Calculated properties

Lu3Si on amorphous HfO2; r2SCAN meta-GGA (remark: a learned potential made the glass; this method failed a lab check: effective work function on HfO₂); effective workfunction Φ_eff: 3.314 eV
amorphous HfO₂ with a crystalline W₃Rh overlayer, interfacial oxygen 2 nm⁻²; r2SCAN meta-GGA (remark: a learned potential made the glass; this method failed its lab check); effective workfunction Φ_eff: 4.261 eV
largely disordered Ti3La on amorphous HfO2; r2SCAN meta-GGA (remark: a learned potential made the glass; this method failed its lab check); effective workfunction Φ_eff: 3.417 eV
amorphous HfO₂ with a largely disordered AlAu overlayer, interfacial oxygen 4.5 nm⁻²; r2SCAN meta-GGA (remark: a learned potential made the glass; this method failed its lab check); effective workfunction Φ_eff: 3.818 eV
amorphous HfSiO₄ with a RuY overlayer; r2SCAN meta-GGA (remark: a learned potential made the glass; this method failed a lab check: effective work function on HfO₂); effective workfunction Φ_eff: 3.896 eV
amorphous ZrO₂ with a crystalline Ta₃Hf overlayer, interfacial oxygen 4.5 nm⁻²; r2SCAN meta-GGA (remark: a learned potential made the glass; this method failed its lab check); effective workfunction Φ_eff: 3.675 eV
amorphous SiO₂ with a HfPt overlayer; r2SCAN meta-GGA (remark: a learned potential made the glass); effective workfunction Φ_eff: 4.003 eV; vacuum WF of the gate electrode with the dielectric removed: 3.719 eV
amorphous HfO₂ with a SnTa overlayer; r2SCAN meta-GGA (remark: a learned potential made the glass; this method failed a lab check: effective work function on HfO₂); effective workfunction Φ_eff: 4.312 eV